DFT results

According to r2SCAN, Ga6NiSr (P4/mmm, no. 123) has a lowest optical phonon frequency at Γ (imaginary shown as negative) of 66.33 cm-1.

According to MACE-MPA-0 (machine-learned potential), C3Nb2Ti2 (R-3m, no. 166) has a lowest optical phonon frequency at Γ (imaginary shown as negative) of 81.43 cm-1.

At the PBEsol level, Ba2CaUO6 (Fm-3m) shows a lowest optical phonon frequency at Γ (imaginary shown as negative) of -153.8 cm-1, a mean electronic dielectric constant ε∞ of 4.319, a long-wavelength index of refraction (isotropic average) of 2.078 and a signed birefringence (nε − nω) of 0.000.

At the LDA level, HNaTe (P2_1/m, no. 11) shows a lowest optical phonon frequency at Γ (imaginary shown as negative) of -178.6 cm-1.

According to PBEsol, ZrAg3S4 (P-43m) has a lowest optical phonon frequency at Γ (imaginary shown as negative) of 40.55 cm-1.

At the PBEsol level, delafossite CoO2Pt (under uniaxial strain of -1.5% in the [0001] direction) shows a lowest optical phonon frequency at Γ (imaginary shown as negative) of 162.8 cm-1.

According to PET-MAD-S 1.6 (machine-learned potential), As2LaNa3 (P-3m1, no. 164) has a lowest optical phonon frequency at Γ (imaginary shown as negative) of 82.47 cm-1.

At the EAM (force field) level, CuNiPt6 (I4/mmm, no. 139) shows a lowest optical phonon frequency at Γ (imaginary shown as negative) of 78.06 cm-1.

At the PET-MAD-S 1.6 (machine-learned potential) level, BaSrAgAs (F-43m) shows a lowest optical phonon frequency at Γ (imaginary shown as negative) of 75.57 cm-1.

According to PBEsol, Ba3Bi4Cu2Mg2 (P-3m1, no. 164) has a lowest optical phonon frequency at Γ (imaginary shown as negative) of 33.96 cm-1.

At the PET-OMat-S (machine-learned potential) level, CeRu2As2 (I4/mmm) shows a lowest optical phonon frequency at Γ (imaginary shown as negative) of 89.92 cm-1.

At the SevenNet-l3i5 (machine-learned potential) level, FGeSr (R-3m, no. 166) shows a lowest optical phonon frequency at Γ (imaginary shown as negative) of 68.80 cm-1.

According to PET-OMat-S (machine-learned potential), Ce5P4S (Immm, no. 71) has a lowest optical phonon frequency at Γ (imaginary shown as negative) of 68.71 cm-1.

At the PET-MAD-S 1.6 (machine-learned potential) level, Ag3Cu5 (Cm, no. 8) shows a lowest optical phonon frequency at Γ (imaginary shown as negative) of 56.00 cm-1.

According to MACE-MPA-0 (machine-learned potential), Cu3Nb (Pm-3m, no. 221) has a lowest optical phonon frequency at Γ (imaginary shown as negative) of 74.99 cm-1.

At the BEEF-vdW level, MgPbSn2Te4 (P2/m, no. 10) shows a lowest optical phonon frequency at Γ (imaginary shown as negative) of -36.97 cm-1.

At the r2SCAN level, PbS3Sn2 (P-3m1, no. 164) shows a lowest optical phonon frequency at Γ (imaginary shown as negative) of -63.62 cm-1.

At the PET-OMat-S (machine-learned potential) level, Mg4SrY3 (P4/mmm, no. 123) shows a lowest optical phonon frequency at Γ (imaginary shown as negative) of 41.22 cm-1.

At the HSE06+D3(BJ) level, C12H14Ru (P2_12_12_1, no. 19) (3 GPa) shows a lowest optical phonon frequency at Γ (imaginary shown as negative) of 46.08 cm-1.

At the r2SCAN level, Hg2MgPbTe4 (I-42m, no. 121) shows a lowest optical phonon frequency at Γ (imaginary shown as negative) of 10.12 cm-1.

At the PET-OMat-S (machine-learned potential) level, Cu2IrNi (C2/m, no. 12) shows a lowest optical phonon frequency at Γ (imaginary shown as negative) of 106.3 cm-1.

At the SevenNet-0 (machine-learned potential) level, Al9Cu4Pt2 (P-3m1, no. 164) shows a lowest optical phonon frequency at Γ (imaginary shown as negative) of 40.14 cm-1.

According to PBEsol, Au4HfMg3 (P4/mmm, no. 123) has a lowest optical phonon frequency at Γ (imaginary shown as negative) of 45.42 cm-1.

At the rVV10 level, C5H8NO3PS (P2_1/c, no. 14) (3 GPa) shows a lowest optical phonon frequency at Γ (imaginary shown as negative) of 62.58 cm-1.

At the HSE06 level, CuLaLiPd (R3m, no. 160) shows a lowest optical phonon frequency at Γ (imaginary shown as negative) of 77.76 cm-1.

At the MACE-MPA-0 (machine-learned potential) level, CuO3Pt (Cmmm, no. 65) shows a lowest optical phonon frequency at Γ (imaginary shown as negative) of 84.00 cm-1.

According to PET-MAD-S 1.6 (machine-learned potential), In6Se5 (C2/m, no. 12) has a lowest optical phonon frequency at Γ (imaginary shown as negative) of -56.32 cm-1.

At the HSE06 level, Ga3LaMg4 (P4/mmm, no. 123) shows a lowest optical phonon frequency at Γ (imaginary shown as negative) of 79.65 cm-1.

According to PBEsol, wurtzite CGe (biaxially strained by -0.75% in the (0001) plane) has a lowest optical phonon frequency at Γ (imaginary shown as negative) of 150.4 cm-1, a mean electronic dielectric constant ε∞ of 7.884, a long-wavelength index of refraction (isotropic average) of 2.808 and a signed birefringence (nε − nω) of 0.082.

At the PET-OMAD-S (machine-learned potential) level, Al4As7B3 (R3m, no. 160) shows a lowest optical phonon frequency at Γ (imaginary shown as negative) of 41.47 cm-1.

At the PBEsol level, SrNi2Ga2 (Fddd) shows a lowest optical phonon frequency at Γ (imaginary shown as negative) of 48.29 cm-1.

At the MACE-MPA-0 (machine-learned potential) level, Cd5SSe4SnTe (Cm, no. 8) shows a lowest optical phonon frequency at Γ (imaginary shown as negative) of -41.85 cm-1.